{"compound": "monoclinic Ag2SbF8", "space_group": "C2/m", "method": "SevenNet-l3i5 (machine-learned potential)", "remark": "without LO-TO splitting", "highest-frequency Γ mode without LO–TO splitting [1/cm]": 610}
{"compound": "rhombohedral Ge5SSe3Te", "space_group": "R3m", "method": "GGA-PBEsol", "remark": "without LO-TO splitting", "highest-frequency Γ mode without LO–TO splitting [1/cm]": 234}
{"compound": "tetragonal Fe3Co4", "space_group": "I4/mmm", "method": "GGA-PBEsol", "remark": "without LO-TO splitting", "highest-frequency Γ mode without LO–TO splitting [1/cm]": 303}
{"compound": "Ca3Cu2O5", "space_group": "Immm", "method": "SevenNet-0 (machine-learned potential)", "remark": "without LO-TO splitting", "highest-frequency Γ mode without LO–TO splitting [1/cm]": 589}
{"compound": "TiAg4", "space_group": "I4/m", "method": "EAM (force field)", "remark": "without LO-TO splitting", "highest-frequency Γ mode without LO–TO splitting [1/cm]": 212}
{"compound": "monoclinic Mg2Pd3As2", "space_group": "C2/m", "method": "MACE-MPA-0 (machine-learned potential)", "remark": "doubtful: it relaxed to a cell whose proportions differ from the given one's by over 8%; without LO-TO splitting", "highest-frequency Γ mode without LO–TO splitting [1/cm]": 228}
{"compound": "trigonal Pd4Cu3Al2", "space_group": "P-3m1", "method": "GGA-PBEsol", "remark": "without LO-TO splitting", "highest-frequency Γ mode without LO–TO splitting [1/cm]": 293}
{"compound": "NiZnAl4", "space_group": "I41/amd", "method": "GGA-PBEsol", "remark": "without LO-TO splitting", "highest-frequency Γ mode without LO–TO splitting [1/cm]": 338}
{"compound": "rhombohedral Ti2Mo5", "space_group": "R-3m", "method": "GGA-PBEsol", "remark": "without LO-TO splitting", "highest-frequency Γ mode without LO–TO splitting [1/cm]": 286}
{"compound": "monoclinic BaTiV2O8", "space_group": "C2/m", "method": "MACE-MPA-0 (machine-learned potential)", "remark": "without LO-TO splitting", "highest-frequency Γ mode without LO–TO splitting [1/cm]": 928}
{"compound": "monoclinic FePt2Ni6", "space_group": "C2/m", "method": "GGA-PBEsol", "remark": "without LO-TO splitting", "highest-frequency Γ mode without LO–TO splitting [1/cm]": 266}
{"compound": "cubic HfPdZn2", "space_group": "F-43m", "method": "SevenNet-0 (machine-learned potential)", "remark": "without LO-TO splitting", "highest-frequency Γ mode without LO–TO splitting [1/cm]": 153}
{"compound": "orthorhombic MoPd5", "space_group": "Cmmm", "method": "PET-MAD-S 1.6 (machine-learned potential)", "remark": "without LO-TO splitting", "highest-frequency Γ mode without LO–TO splitting [1/cm]": 206}
{"compound": "trigonal GaSiO3", "space_group": "P-31m", "method": "MACE-MPA-0+D3(BJ) (machine-learned potential)", "remark": "without LO-TO splitting", "highest-frequency Γ mode without LO–TO splitting [1/cm]": 774}
{"compound": "RuRhZnSn", "space_group": "F-43m", "method": "GGA-PBEsol", "remark": "without LO-TO splitting", "highest-frequency Γ mode without LO–TO splitting [1/cm]": 211}
{"compound": "SrPdAl3", "space_group": "I4mm", "method": "MACE-MPA-0 (machine-learned potential)", "remark": "without LO-TO splitting", "highest-frequency Γ mode without LO–TO splitting [1/cm]": 262}
{"compound": "Cs4RhO4", "space_group": "C2/m", "method": "SevenNet-l3i5 (machine-learned potential)", "remark": "without LO-TO splitting", "highest-frequency Γ mode without LO–TO splitting [1/cm]": 598}
{"compound": "rhombohedral MgNi2Cu3", "space_group": "R-3m", "method": "MACE-MPA-0 (machine-learned potential)", "remark": "without LO-TO splitting", "highest-frequency Γ mode without LO–TO splitting [1/cm]": 324}
{"compound": "orthorhombic TiCoGe", "space_group": "Pnma", "method": "GGA-PBEsol", "remark": "without LO-TO splitting", "highest-frequency Γ mode without LO–TO splitting [1/cm]": 327}
{"compound": "orthorhombic Au3SbBi2", "space_group": "Cmcm", "method": "GGA-PBEsol", "remark": "without LO-TO splitting", "highest-frequency Γ mode without LO–TO splitting [1/cm]": 165}
{"compound": "CsKPdH4", "space_group": "I-4m2", "method": "PET-MAD-S 1.6 (machine-learned potential)", "remark": "without LO-TO splitting", "highest-frequency Γ mode without LO–TO splitting [1/cm]": 1912}
{"compound": "orthorhombic Ba3Al2GeSi", "space_group": "Imm2", "method": "GGA-PBEsol", "remark": "without LO-TO splitting", "highest-frequency Γ mode without LO–TO splitting [1/cm]": 359}
{"compound": "LaYSc2O6", "space_group": "Pmn21", "method": "MACE-MPA-0 (machine-learned potential)", "remark": "without LO-TO splitting", "highest-frequency Γ mode without LO–TO splitting [1/cm]": 625}
{"compound": "Mg3Zn2", "space_group": "Immm", "method": "LDA", "remark": "without LO-TO splitting", "highest-frequency Γ mode without LO–TO splitting [1/cm]": 296}